Simulation summary

crystal	system	theory	remark	initial-state O 1s BE shift vs. pristine bulk (one atom, 3.9 Å from defect center) [eV]	initial-state O 1s BE shift vs. pristine bulk (one atom, 4.2 Å from defect center) [eV]	initial-state O 1s BE shift vs. pristine bulk (one atom, 4.9 Å from defect center) [eV]	initial-state O 1s BE shift vs. pristine bulk (one atom, 5.1 Å from defect center) [eV]
cubic scandium oxide	N_O–F_O pair, in the q = 0 charge state	r2SCAN	such values missed their lab check	0.13	-0.11	0.22	0.19